Simulation summary

| Formula | Space group | System | Functional | Remark | Axial ⁹¹Zr hyperfine coupling b (A∥ = a + 2b) [MHz] |
|---|---|---|---|---|---|
| monoclinic ZrO2 | P21/c | C on O's site next to a vacancy of O, charge +1, spin 1/2, on the O site with 4 Zr at a mean 2.21 Å and the O site with 3 Zr at a mean 2.09 Å, about C1 symmetry, nucleus: Zr with 6 O at 2.06 to 2.32 Å and 1 C at 2.39 Å, 2.39 Å from the atom with the most spin | r2SCAN on HSE06 geometries | this charge is never the stable one; the isotropic part lacks core polarization; in a test radical the isotropic part was over 25% off the all-electron value | -5.73 |